HfO2/SiO2 on Si(001), O atom (bonded to 2 Si at 1.62 to 1.70 Å and 1 Hf at 2.42 Å; 2.5 Å from the defect's centre; 0.9 Å into the amorphous SiO2 from the SiO2/HfO2 interface nearest the channel's upper face) at an O vacancy (charge 0; 1.6 Å into the amorphous SiO2 from the SiO2/HfO2 interface nearest the channel's upper face) in a stack by HSE06 ΔSCF (remark: atoms' shifts narrowly missed their lab check; one small model of the interface) -> O 1s core-level shift relative to the mean binding energy inside the defect-free amorphous SiO<sub>2</sub> on the channel's upper face 0.61 eV